Simulation summary

1. (101)-oriented Sr4La5C18 surface (space group C2/m): r2SCAN γ_surf 0.63 J m⁻²
2. Ti2Ta2O9 (space group C2/m): HSE06 computed Eg (direct) 3.87 eV, density ρ 6.08 g/cc, E_compound − E_competing phases 11 meV atom⁻¹
3. Cu2Te2Se (space group P-1): r2SCAN net magnetization 0.00 Bohr magnetons per atom
4. Tc8RhGe (space group Amm2): r2SCAN volume 14.1 Å³/atom
5. Tl2In10Sn3Te19 (space group C2): r2SCAN+rVV10 net magnetization 0.00 Bohr magnetons per atom
6. GaHfNbO6 (space group I-4): HSE06 computed band gap Eg 3.98 eV
7. Ni2(SeO3)Cl2 (space group Pnma): r2SCAN+U E_form -1.01 eV per atom
8. TiVMoB6 (space group P6mm): isotropic Eliashberg theory in r2SCAN superconducting transition temperature from isotropic Eliashberg theory 2.7 K
9. LiNi3 (space group Pm-3m): r2SCAN, quasi-harmonic to first order mean linear thermal expansion coefficient at 300 K from r2SCAN 14.4 10⁻⁶/K, r2SCAN average linear TEC in the range 300–1000 K 15.8 10⁻⁶/K, mode-averaged Grüneisen parameter at 300 K calculated with the r²SCAN functional 1.76, constant-volume thermal pressure coefficient at 300 K from the r2SCAN functional 6.11 MPa/K
10. ordered Cd0.5Zn0.5Sb2 (space group P41), temperature: 600, bands: hse06, doping: 19: r2SCAN's bands fitted to HSE06's (with spin-orbit coupling) bandgap of the input band structure (HSE06 with spin-orbit coupling, negative if the bands overlap) 1.13 eV
11. BaPbHf2Se2S4 (space group Pmn21): HSEsol (remark: without LO-TO splitting) highest optical phonon frequency at Γ 402 1/cm
12. Cd3Zn2TeSe4 (space group Imm2): r2SCAN+rVV10 density ρ 5.64 g/cc, E_compound − E_competing phases 29 meV atom⁻¹, cohesive energy Ec 2.76 eV per atom
13. Nb6PbTe (space group P4/nmm): r2SCAN+rVV10 volume 20.9 Å³/atom
14. ScTiTaMoC4 (space group P63mc): r2SCAN volume 10.9 Å³/atom
15. BeB2CN4 (space group P-6): HSE06 E_form -0.95 eV per atom
16. Cu2CdZnTe4 (space group Pmn21): r2SCAN vF (rms) 3.98 10⁵ m/s, intraband plasma frequency for a-axis polarisation 3.24 eV, Drude plasma frequency for E ∥ b 2.69 eV, unscreened plasma frequency along c 3.12 eV
17. Ca2CrVO6 (space group P21/c): r2SCAN+U max. atomic moment 2.28 μ_B, magnetization 0.00 T, energetic preference for ferromagnetism over the lowest-lying alternative ordering -34.4 meV per magnetic atom
18. K20NaGe5O4 (space group F-43m): r2SCAN energy width ΔE of the transparent range above the lowest plasmon resonance 0.00 eV, width of the spectral range with hyperbolic behavior 0.00 eV, chroma √(a*² + b*²) 18, CIE 1976 lightness (L*) 52, a* (+ red, − green) 15, CIELAB yellow-blue coordinate b* 9
19. MgV2O4 (space group I41/a): HSE06, on the structure from r2SCAN+U, of the electrons alone, at long wavelengths birefringence 0.059, real part of the refractive index 2.039
20. KNiF5 (space group P21/c): r2SCAN lattice thermal conductivity along the most conductive direction at 300 K (BTE, r2SCAN) 1.18 W m⁻¹ K⁻¹
21. Hf2Si3 (space group Pmmn): r2SCAN+rVV10 volume 16.4 Å³/atom
22. Cs2HgSiTe4 (space group I-42m): DD-r2SCANH with spin-orbit coupling computed band gap Eg 1.74 eV
23. CdV2O4 (space group I41/a): r2SCAN+U net magnetization 0.00 Bohr magnetons per atom
24. Y4CoAl3W4O24 (space group P1): r2SCAN+rVV10 net magnetization 0.00 Bohr magnetons per atom